layered Ruddlesden-Popper perovskite Sr3Ti2O7, (001) film at +1% biaxial strain, space group Fmm2, the ideal Ruddlesden-Popper cell's axes a ≤ b, single domain at 0 K and fixed strain by GGA-PBEsol (remark: the same calculation in r2SCAN+rVV10 missed its lab check; functionals disagree on whether it's polar; the cell is polar, so this may be a frozen ferroelectric's response; its symmetry isn't settled) => lowest principal static permittivity 27.0, middle principal static permittivity 590, highest principal static permittivity 1420
SrTiO3 (perovskite, 4 f.u. cell, 1 Zr in place of Ti), monodomain (110) film commensurately strained to SrRuO3, P1 phase, a ≤ b in pseudocubic notation, fixed-strain conditions at 0 K by DFT-LDA (remark: the same calculation in r2SCAN+rVV10 missed its lab check; a very soft mode makes the permittivity uncertain normal to the film; for one orientation of the dopants; the cell is polar, so this may be a frozen ferroelectric's response; omits the quantum motion that keeps real SrTiO3 non-polar) => lowest principal static permittivity 110, middle principal static permittivity 132, highest principal static permittivity 203
rutile TiO2 with 1 Ti replaced by Mg and 2 interstitial hydrogen in a supercell of 8 formula units, stress-free monoclinic cell (Cm), most stable ordering examined, axes of the rutile prototype with a ≤ b, constant-strain values for one domain at 0 K by r2SCAN+rVV10 with PBEsol's Born charges and ε∞ (remark: this method missed its lab check; undoped rutile TiO2 comes out much too soft) => lowest principal static permittivity 40.9, middle principal static permittivity 44.5, highest principal static permittivity 89.5
(001)-oriented TiO2/SnO2 superlattice in the rutile structure, 3 and 1 cation planes in turn, stress-free, space group Imma, the ideal rutile cell's axes a ≤ b, single domain at 0 K and fixed strain by DFT-LDA (remark: the same calculation in r2SCAN+rVV10 missed its lab check; undoped rutile TiO2 comes out much too soft) => lowest principal static permittivity 38.6, middle principal static permittivity 148, highest principal static permittivity 218
layered Ruddlesden-Popper perovskite Ca3Ti2O7, stress-free, space group Cmc21, the ideal Ruddlesden-Popper cell's axes a ≤ b, single domain at 0 K and fixed strain by r2SCAN+rVV10 with PBEsol's Born charges and ε∞ (remark: this method missed its lab check; the cell is polar, so this may be a frozen ferroelectric's response) => lowest principal static permittivity 25.8, middle principal static permittivity 92.8, highest principal static permittivity 95.2
rutile TiO2, (101) film strained 50% of the way to the lattice of IrO2, space group P21/c, the ideal rutile cell's axes, single domain at 0 K and fixed strain by r2SCAN+rVV10 with PBEsol's Born charges and ε∞ (remark: this method missed its lab check; functionals disagree over twofold along one direction; undoped rutile TiO2 comes out much too soft) => lowest principal static permittivity 206, middle principal static permittivity 260, highest principal static permittivity 373
CaZrO3 in its perovskite form, (001) film at +3% biaxial strain, space group Cc, pseudocubic axes a ≤ b, single domain at 0 K and fixed strain by DFT-LDA (remark: not checked against measurements) => lowest principal static permittivity 19.6, middle principal static permittivity 22.5, highest principal static permittivity 25.3
Sb/N co-substituted anatase TiO2 with 2 Sb on the Ti sublattice and 2 N on the O sublattice per 8 f.u., lowest arrangement found, stress-free, space group Pm, the ideal anatase cell's axes a ≤ b, single domain at 0 K and fixed strain by GGA-PBEsol (remark: the same calculation in r2SCAN+rVV10 missed its lab check; a very soft mode makes the permittivity uncertain along one axis; functionals disagree over twofold along one direction; functionals disagree on whether it's polar; the cell is polar, so this may be a frozen ferroelectric's response) => lowest principal static permittivity 21.0, middle principal static permittivity 51.0, highest principal static permittivity 460
8-formula-unit anatase TiO2 supercell with 4 Hf substituted for Ti, SG P21, 1 SQS cell, unstressed, ideal-anatase axes a ≤ b, 1 domain, 0 K, const. strain by r2SCAN+rVV10 with PBEsol's Born charges and ε∞ (remark: this method missed its lab check; the cell is polar, so this may be a frozen ferroelectric's response) => lowest principal static permittivity 16.9, middle principal static permittivity 45.4, highest principal static permittivity 74.7
Mg-substituted rutile TiO2 (8-f.u. supercell, 1 Mg_Ti, 1 oxygen vacancy), pseudomorphic (110) film on MoO2, lowest-energy arrangement identified, space group P1, parent rutile axes, a ≤ b, single-domain constant-strain response at 0 K by GGA-PBEsol (remark: the same calculation in r2SCAN+rVV10 missed its lab check; for one orientation of the dopants; the cell is polar, so this may be a frozen ferroelectric's response; undoped rutile TiO2 comes out much too soft) => lowest principal static permittivity 37.8, middle principal static permittivity 38.7, highest principal static permittivity 60.6
4-formula-unit SrTiO3 perovskite supercell with 1 Mg substituted for Ti and 2 La for Sr, 0 K clamped monodomain response, lowest-energy atomic arrangement found, zero-stress geometry in P1, axes a_pc ≤ b_pc ≤ c_pc by GGA-PBEsol (remark: the same calculation in r2SCAN+rVV10 missed its lab check; the cell is polar, so this may be a frozen ferroelectric's response; omits the quantum motion that keeps real SrTiO3 non-polar) => lowest principal static permittivity 58.3, middle principal static permittivity 60.9, highest principal static permittivity 151
(110)-oriented TiO2/ZrO2 superlattice in the rutile structure, 3 and 1 cation planes in turn, stress-free, space group Pm, the ideal rutile cell's axes a ≤ b, single domain at 0 K and fixed strain by GGA-PBEsol (remark: the same calculation in r2SCAN+rVV10 missed its lab check; the rutile cell can't hold a distortion that may lower it; functionals give different space groups; the cell is polar, so this may be a frozen ferroelectric's response; undoped rutile TiO2 comes out much too soft) => lowest principal static permittivity 26.8, middle principal static permittivity 117, highest principal static permittivity 164
cell of 16 MgO formula units in the NaCl structure with 8 Be substituting for Mg, single SQS cell clamped at its stress-free shape and volume, P1 space group, pseudocubic setting with a ≤ b ≤ c, one domain, T = 0 K by r2SCAN+rVV10 with PBEsol's Born charges and ε∞ (remark: this method missed its lab check; the rock-salt cell is probably only metastable; r2SCAN+rVV10 misses the rise in permittivity seen in real (Be,Mg)O films) => lowest principal static permittivity 9.01, middle principal static permittivity 9.85, highest principal static permittivity 24.8
indium-doped TiO2 anatase (2 In in place of titanium and 1 vacant oxygen site in 8 formula units), lowest-energy configuration found, relaxed to zero stress, space group P1, parent anatase axes with a ≤ b, single domain at 0 K and constant strain by DFT-LDA (remark: the same calculation in r2SCAN+rVV10 missed its lab check; the anatase cell is probably only metastable; the anatase cell is partly reconstructed) => lowest principal static permittivity 14.2, middle principal static permittivity 18.0, highest principal static permittivity 25.0
rutile TiO2 with 1 Ti replaced by Ba and 2 interstitial hydrogen in a supercell of 8 formula units, stress-free monoclinic cell (Cm), most stable ordering examined, axes of the rutile prototype with a ≤ b, constant-strain values for one domain at 0 K by GGA-PBEsol (remark: the same calculation in r2SCAN+rVV10 missed its lab check; the rutile cell is partly reconstructed; undoped rutile TiO2 comes out much too soft) => lowest principal static permittivity 14.8, middle principal static permittivity 35.0, highest principal static permittivity 58.9
(La, Ta) co-doped anatase TiO2 (1 La_Ti + 1 Ta_Ti in 16 f.u.), lowest-energy configuration found, relaxed to zero stress, space group C2, parent anatase axes with a ≤ b, single domain at 0 K and constant strain by r2SCAN+rVV10 with PBEsol's Born charges and ε∞ (remark: this method missed its lab check; the cell is polar, so this may be a frozen ferroelectric's response) => lowest principal static permittivity 21.9, middle principal static permittivity 40.0, highest principal static permittivity 41.7
CaGeO3 in its perovskite form, space group Pnma, unstressed, pseudo-cubic axes ordered a ≤ b ≤ c, fixed-strain monodomain response at 0 K by r2SCAN+rVV10 with PBEsol's Born charges and ε∞ => lowest principal static permittivity 16.8, middle principal static permittivity 17.8, highest principal static permittivity 18.6
(Al, Ta) co-doped rutile TiO2 with 1 Al and 1 Ta on Ti sites in 8 formula units, lowest-energy arrangement identified, coherent (110) epitaxial film on MoO2, Cm, a ≤ b in the ideal rutile setting, single-domain constant-strain response at 0 K by GGA-PBEsol (remark: the same calculation in r2SCAN+rVV10 missed its lab check; for one orientation of the dopants; the cell is polar, so this may be a frozen ferroelectric's response; undoped rutile TiO2 comes out much too soft) => lowest principal static permittivity 39.3, middle principal static permittivity 73.6, highest principal static permittivity 115
cell of 16 MgO formula units in the NaCl structure with 2 Be substituting for Mg, one quasi-random cell, stress-free, space group Cm, pseudocubic axes a ≤ b ≤ c, single domain at 0 K and fixed strain by GGA-PBEsol (remark: the same calculation in r2SCAN+rVV10 missed its lab check; r2SCAN+rVV10 misses the rise in permittivity seen in real (Be,Mg)O films) => lowest principal static permittivity 9.72, middle principal static permittivity 10.4, highest principal static permittivity 10.9
(Ga, P) co-doped rutile TiO2 with 1 Ga and 1 P on Ti sites in 8 formula units, stress-free monoclinic cell (Cm), most stable ordering examined, axes of the rutile prototype with a ≤ b, constant-strain values for one domain at 0 K by r2SCAN+rVV10 with PBEsol's Born charges and ε∞ (remark: this method missed its lab check; a very soft mode makes the permittivity uncertain along one axis; functionals give different space groups; the cell is polar, so this may be a frozen ferroelectric's response; undoped rutile TiO2 comes out much too soft) => lowest principal static permittivity 66.8, middle principal static permittivity 73.5, highest principal static permittivity 167
perovskite SrTiO3 with 1 Y for Ti and 1 Nb for Ti in 4 formula units, lowest arrangement found, stress-free, space group P1, pseudocubic axes a ≤ b ≤ c, single domain at 0 K and fixed strain by r2SCAN+rVV10 with PBEsol's Born charges and ε∞ (remark: this method missed its lab check; the cell is polar, so this may be a frozen ferroelectric's response; omits the quantum motion that keeps real SrTiO3 non-polar) => lowest principal static permittivity 32.1, middle principal static permittivity 40.5, highest principal static permittivity 45.2
rutile TiO2 with 2 Al for Ti and 1 O vacancy in 8 formula units, lowest arrangement found, (110) film clamped to the lattice of RuO2, space group Cm, the ideal rutile cell's axes a ≤ b, single domain at 0 K and fixed strain by GGA-PBEsol (remark: the same calculation in r2SCAN+rVV10 missed its lab check; the cell is polar, so this may be a frozen ferroelectric's response; undoped rutile TiO2 comes out much too soft) => lowest principal static permittivity 27.6, middle principal static permittivity 32.9, highest principal static permittivity 68.2
Al-substituted rutile TiO2 (8-f.u. supercell, 2 Al_Ti, 1 oxygen vacancy), most stable configuration found, (110)-oriented film, +1% in-plane biaxial strain, Cm symmetry, axes of the ideal rutile cell, a ≤ b, monodomain, fixed strain, 0 K by r2SCAN+rVV10 with PBEsol's Born charges and ε∞ (remark: this method missed its lab check; undoped rutile TiO2 comes out much too soft) => lowest principal static permittivity 33.7, middle principal static permittivity 35.7, highest principal static permittivity 111
(Al, Ta) co-doped rutile TiO2 with 2 Al and 2 Ta on Ti sites in 8 formula units, lowest arrangement found, stress-free, space group Imma, the ideal rutile cell's axes a ≤ b, single domain at 0 K and fixed strain by GGA-PBEsol (remark: the same calculation in r2SCAN+rVV10 missed its lab check; undoped rutile TiO2 comes out much too soft) => lowest principal static permittivity 33.5, middle principal static permittivity 62.6, highest principal static permittivity 118
perovskite SrTiO3 with 6 Y for Sr and 6 Al for Ti in 8 formula units, one quasi-random cell, stress-free, space group Pm, pseudocubic axes a ≤ b ≤ c, single domain at 0 K and fixed strain by DFT-LDA (remark: the same calculation in r2SCAN+rVV10 missed its lab check; omits the quantum motion that keeps real SrTiO3 non-polar) => lowest principal static permittivity 19.8, middle principal static permittivity 22.1, highest principal static permittivity 24.6
perovskite BaTiO3 with 1 V_Ti + 2 V_O per 8 f.u., lowest-energy configuration found, relaxed at zero stress, space group Cm, pseudocubic axes a ≤ b ≤ c, single domain, clamped, 0 K by DFT-LDA (remark: the same calculation in r2SCAN+rVV10 missed its lab check; the cell is polar, so this may be a frozen ferroelectric's response) => lowest principal static permittivity 66.6, middle principal static permittivity 90.2, highest principal static permittivity 123
SrTiO3 (perovskite, 8 f.u. cell, 1 Zr in place of Ti), stress-free, space group R3, pseudocubic axes a ≤ b ≤ c, single domain at 0 K and fixed strain by DFT-LDA (remark: the same calculation in r2SCAN+rVV10 missed its lab check; the cell is polar, so this may be a frozen ferroelectric's response; omits the quantum motion that keeps real SrTiO3 non-polar) => lowest principal static permittivity 99.1, middle principal static permittivity 115, highest principal static permittivity 115
yttrium-doped TiO2 anatase (2 Y in place of titanium and 1 vacant oxygen site in 12 formula units), lowest-energy configuration found, relaxed to zero stress, space group P1, parent anatase axes with a ≤ b, single domain at 0 K and constant strain by r2SCAN+rVV10 with PBEsol's Born charges and ε∞ (remark: this method missed its lab check; the cell is polar, so this may be a frozen ferroelectric's response) => lowest principal static permittivity 20.9, middle principal static permittivity 30.6, highest principal static permittivity 47.6
rutile TiO2 with 1 Ti replaced by Al and 1 interstitial hydrogen in a supercell of 8 formula units, lowest-energy configuration sampled, (110) thin film at 0% biaxial epitaxial strain, space group P1, axes referred to ideal rutile with a ≤ b, monodomain at 0 K and constant strain by r2SCAN+rVV10 with PBEsol's Born charges and ε∞ (remark: this method missed its lab check; the cell is polar, so this may be a frozen ferroelectric's response; undoped rutile TiO2 comes out much too soft) => lowest principal static permittivity 71.4, middle principal static permittivity 89.0, highest principal static permittivity 131
rutile TiO2 with 2 Ga for Ti and 1 O vacancy in 8 formula units, lowest arrangement found, (110) film clamped to the lattice of SnO2, space group P1, the ideal rutile cell's axes a ≤ b, single domain at 0 K and fixed strain by DFT-LDA (remark: the same calculation in r2SCAN+rVV10 missed its lab check; for one orientation of the dopants; the cell is polar, so this may be a frozen ferroelectric's response; undoped rutile TiO2 comes out much too soft) => lowest principal static permittivity 31.8, middle principal static permittivity 39.1, highest principal static permittivity 60.6
rutile-type TiO2, monodomain C2/c phase in a (111) film, in-plane lattice taken 25% of the way from unstrained to that of MoO2, ideal rutile axes a ≤ b, fixed cell at 0 K by r2SCAN+rVV10 with PBEsol's Born charges and ε∞ (remark: this method missed its lab check; undoped rutile TiO2 comes out much too soft) => lowest principal static permittivity 163, middle principal static permittivity 174, highest principal static permittivity 337
SrTiO3 (perovskite, 8 f.u. cell, 7 Zr in place of Ti), one special quasirandom structure, stress-free geometry, space group P-1, pseudocubic a ≤ b ≤ c, mechanically clamped single domain at 0 K by DFT-LDA (remark: the same calculation in r2SCAN+rVV10 missed its lab check; omits the quantum motion that keeps real SrTiO3 non-polar) => lowest principal static permittivity 48.4, middle principal static permittivity 51.1, highest principal static permittivity 66.2